Simulation summary

PBEsol run on SrY4In5 [P4/mmm] finished: elastic stiffness coefficient c33 = 66.82 GPa, elastic stiffness coefficient c44 = 45.72 GPa, Poisson's ratio from the Hill-averaged bulk and shear moduli = 0.330
HSE06 run on Ni6Zn2N [Fm-3m, no. 225] (remark: doubtful: it includes the strain energy of another functional's geometry) finished: ΔEf = -0.12 eV/atom
PBEsol run on CrPt [P4/mmm, no. 123] finished: net magnetization = 0.38 Bohr magnetons per atom
r2SCAN+D3(BJ) run on Mg5Sc6Al [Cmmm, no. 65], Zn_Mg (next to 6 Mg and 8 Sc), 1 in 15 finished: near-Fermi-level density of states (DOS, window half-width ≈ 0.4 eV) = 0.860 states/eV per atom
BLYP run on V8Ru [I4/mmm], (101) surface, 11.2 Å film finished: WF = 2.94 eV
PBEsol run on Ga6Al2NP7 [Pm, no. 6], neutral v_Ga (site 2 of 6), 32-atom cell, from the pure elements (remark: doubtful) finished: formation enthalpy = 4.17 eV
rev-vdW-DF2 run on BaPdGe [P2_13, no. 198], (001) slab, 13.5 Å film finished: WF = 3.27 eV
MS1 run on Sc2Pd2Sn [P4/mbm, no. 127], (100) slab, 3.7 Å film finished: WF = 4.00 eV
PBEsol run on Pt8ZnCd5Al2 [Amm2, no. 38] finished: near-Fermi-level density of states (DOS, window half-width ≈ 0.4 eV) = 0.249 states/eV per atom, highest Γ-point phonon frequency of the simulation cell = 277.7 cm⁻¹, formation energy referenced to the I4/mmm phases of Pt4Zn3Al and Pt4Cd3Al = 26.21 meV/atom
r2SCAN run on Hf3TiRh4Si4 [Pm] finished: Ti–neighbour distance averaged over the 11 closest atoms = 2.843 Å, Hf–neighbour distance averaged over the 11 closest atoms = 2.873 Å
SevenNet-l3i5 (machine-learned potential) run on Pt5SSe4Te5 [P3m1], P substituting for Se (site 4 of 4), 1 in 12 (remark: doubtful: it includes the strain energy of another functional's geometry) finished: substitutional energy = -0.01 eV
r2SCAN run on AlB2P2As [C2], Se substituting for P (next to 2 Al and 2 B), 1 in 12 finished: net spin magnetisation per cell = 1 μ_B, largest single-site spin moment (m_max) = 0.287 μ_B
r2SCAN run on V2CrMn [Fm-3m, no. 225], neutral N_i, 32-atom cell finished: maximum host-atom displacement = 0.310 Å
BEEF-vdW run on LiLa2FeO6 [R-3], Pt substituting for Li, 1 in 4 (remark: not the ground state; doubtful) finished: calculated maximum bandgap in the neighbourhood of the Fermi energy = 0.389 eV
r2SCAN+SOC run on Sr2CaAu2 [P4/mbm], neutral Sr vacancy, 40-atom cell, from the pure elements (remark: doubtful: it includes the strain energy of another functional's geometry) finished: formation enthalpy = 1.98 eV
r2SCAN+SOC run on TaPt [P4/mmm], (110) surface, 13.8 Å film finished: calculated electronic band gap = 0.00 eV; vs measured: bulk TaPt (phase not stated): band gap 0 eV (a metal, no gap)
r2SCAN run on Zr2Pt2Se7Te [P3m1, no. 156] finished: near-Fermi-level density of states (DOS, window half-width ≈ 0.4 eV) = 0.187 states/eV per atom
PBEsol run on millerite (NiS), (11-20) slab, 18.8 Å film finished: near-Fermi-level density of states (DOS, window half-width ≈ 0.2 eV) = 0.451 states/eV per atom
r2SCAN run on Ti8Zn [I4/mmm, no. 139], (001) slab, 7.8 Å film finished: mean NN distance = 2.728 Å, slab thickness between the outermost nuclei = 5.872 Å, minimum nearest-neighbour distance = 2.710 Å
r2SCAN run on Sr2Zn3Ga4Si [P-4m2, no. 115], neutral v_Ga (site 3 of 3), 30-atom cell, from the pure elements finished: formation enthalpy = 1.12 eV
rev-vdW-DF2 run on Ta3Mo [P2_1/m, no. 11], (001) slab, 11.0 Å film finished: near-Fermi-level density of states (DOS, window half-width ≈ 0.2 eV) = 0.923 states/eV per atom
r2SCAN run on Pd6Au2Ag [C2/m, no. 12], neutral v_Au, 36-atom cell finished: near-Fermi-level density of states (DOS, window half-width ≈ 0.4 eV) = 1.186 states/eV per atom
r2SCAN+SOC run on hexagonal TaSi2, (11-20) slab, 5.6 Å film finished: WF = 4.17 eV; vs measured: TaSi2 (P6222): work function 4.71 eV (298 K)
PBEsol run on Ga4P3As [Cc, no. 9], neutral O_i, 32-atom cell, from the pure elements finished: formation enthalpy = -1.41 eV